First-principles data

formula, case, functional, remark, result
AlN(0001) surface with three quarters of its outermost Al atoms capped by OH and the remainder by H2O, "etch step *Al + *OH + HCl(g) + H2O(g) → *Al-Cl + H2O(g) + H2O(g) (HCl turning OH into H2O, with H2O as the proton's relay), 1.00 nm² slab model", r2SCAN+rVV10, "one edge is a state of the slab's back; other bonds change too; the polar slab has an unscreened field; the product has a lower form; the surface is metastable, as it has a lower form", "E_HOMO of the reacted slab (E_vac = 0, any gas product removed) -6.80 eV; E_LUMO of the reacted slab (E_vac = 0, any gas product removed) -3.45 eV"
OH-covered a-SiO2 with 4.1 OH sites per nm², "reaction (O)2Al(OiPr)* + H2O → (O)2Al(OH)* + iPrOH (co-reactant's ligand exchange; following O-H* + AlMe2(OiPr) → O-AlMe(OiPr)* + CH4 and then O-H* + O-AlMe(OiPr)* → (O)2Al(OiPr)* + CH4; the grafted Al is bonded to two O, one OH and one Si of the surface), lateral cell size 1.45 nm²", r2SCAN+rVV10, one patch of a glass that a learned potential made, "post-reaction HOMO level of the slab relative to E_vac (any gaseous by-product removed) -8.21 eV; post-reaction slab LUMO (vs. vacuum, any volatile product removed) -1.92 eV; post-step minus pre-step surface dipole moment per cell (outward positive, any released gas excluded) -0.36 e Å"
"Si(110), with one H on each top Si atom", "etch step (*Si)(*SiH)2SiF + HF(g) + H2O(g) → (*Si)(*SiH)SiF2 + *SiH2 + H2O(g) (HF breaking the Si-Si chain bond, with H2O as the proton's relay), 1.25 nm² cell", r2SCAN+rVV10, "its k-points omit Γ, so the gap may be too wide", "vacuum-aligned HOMO level of the starting slab -5.45 eV; LUMO level of the slab before the etch step (E_vac = 0) -3.37 eV; E_HOMO of the reacted slab (E_vac = 0, any gas product removed) -5.50 eV"